Computed values

InGa2N2As [P3m1], at a pressure of 10 GPa by r2SCAN+D4 => calculated bandgap energy 0.00 eV
KBaSeCl [P4/mmm] by r2SCAN => lowest zone-center optical phonon frequency (negative if imaginary) 60.72 cm⁻¹, direction-averaged lattice contribution to the thermal conductivity at 300 K 3.761 W m⁻¹ K⁻¹, lattice thermal conductivity κ_⊥ (normal to c) at 300 K 4.081 W m⁻¹ K⁻¹, κ_l,avg (300 K, no isotope scattering) 3.811 W m⁻¹ K⁻¹
lithium barium selenide Li2BaSe2 [P-3m1] by PBEsol => compression modulus 36 GPa
rubidium gold bromide Rb2AuBr [R-3m] by r2SCAN => mass density 4.434 g/cc, mean distance to the closest neighbouring atom 3.466 Å, a-axis length 4.893 Å, c-axis lattice parameter 24.26 Å, mean Br-site bond distance (CN = 6) 3.458 Å
Nb2VAu2 intermetallic [I4/mmm] by PBEsol => in-plane ρλ product 9.986 10⁻¹⁶ Ω m², ρλ figure of merit for c-axis transport 15.40 10⁻¹⁶ Ω m², ν (Hill average) 0.387, aggregate compressional wave velocity V_P 4.539 km s⁻¹, transverse wave speed c_T in a polycrystalline solid 1.948 km s⁻¹, Debye temperature derived from elastic moduli 258.1 K
barium ruthenium indium oxide Ba2RuInO6 [Fm-3m], (111) in-plane biaxial strain of +1.5%, no out-of-plane cell relaxation by PBEsol (remark: not the ground state) => net magnetization 0.30 μ_B/atom
SrMgS2O8 [P-3m1] by HSE06 => mass density 3.167 g/cc, mean distance to the closest neighbouring atom 1.618 Å, a-axis length 5.120 Å, c-axis lattice parameter 7.023 Å, mean Mg-site bond distance (CN = 6) 2.054 Å
AlIn3P4 [P-43m], -1% uniaxial strain along [111] by r2SCAN => lowest zone-center optical phonon frequency (negative if imaginary) 69.50 cm⁻¹, ε_∞ (isotropic average) 8.900, orientationally averaged refractive index in the long-wavelength limit 2.983